Computed values

## substitutional ruthenium on an tantalum site in a-Ru37Ta37N26, mean over sites
PBEsol on r²SCAN geometries results
remark: not checked against measurements; a learned potential made the glass; only 2 sites gave a value
substitutional defect formation energy (bulk Ru and bulk Ta reservoirs): 2.18 eV

## InGaZnO4 (space group No. 10), Vac(Ga) defect, Ga and Zn ordered in rows, charge 0, spin 1/2, about C1 symmetry, nucleus: In with 6 O at 2.13 to 2.22 Å, 4.74 Å from the atom with the most spin
PBEsol on HSE06 geometries results
remark: the state is in doubt; the isotropic part lacks core polarization
A_iso(¹¹⁵In): -8.44 MHz
b(¹¹⁵In) (A∥ = a + 2b): -0.24 MHz